Compound, Symmetry, System, Theory, Remark, Calculated HOMO-LUMO gap [eV]
ordered Zr0.5Ti0.5S2, P-3m1, "neutral Zr-site vacancy, 24-atom cell", PBE+D3(BJ), "doubtful: the moment doesn't fit the electron count, so bands are partly filled on this k-mesh", 0.000
SnTiS4, P-3m1, "vanadium on the Ti site, 1 in 4", HSEsol, "doubtful: the step to a band edge, which was taken from another method's bands, may not hold here", 0.041
Si4CGe3, Pm, "B substituting for C (site 2 of 2), 1 in 4", PBEsol, -, 0.000
CoSbS, P213, "neutral Sb vacancy, 24-atom cell", RPBE, -, 0.000
W2S3Te, P3m1, "neutral Te interstitial, 24-atom cell", PBE, -, 0.000
Ba2SnTiO6, Fm-3m, "Ta on the Sn site, 1 in 4", PBEsol, -, 0.000
stannite copper cadmium tin sulfide, I-42m, -, HSE06, -, 1.072
KLaTi2O6, Amm2, "P on the O site (site 1 of 3), 16.7% P", r2SCAN, -, 0.000
Hg3SeTe2, P3m1, "neutral H at an interstitial site, 24-atom cell", PBE+D3(BJ), -, 0.000
InGaPSb, Pmm2, -, PBE, -, 0.000
SnPb2Se2Te, C2/m, "Al substituting for Sn, 1 in 5", PBEsol, -, 0.000
In2Ga2As3Sb, Pm, -, WC, "doubtful: the k-points may have missed a band edge, or a crossing of bands", 0.161
Ge6Si, C2/m, -, PBE, -, 0.056
antifluorite magnesium germanide, Fm-3m, "Sn on the Ge site, 1 in 16", PBEsol, -, 0.034
SnGe4Si7, P1, "As on the Ge site (site 1 of 4), 1 in 8", PBEsol, -, 0.000
calcium fluoride, Fm-3m, "In on the Ca site, 1 in 8", revPBE, -, 0.295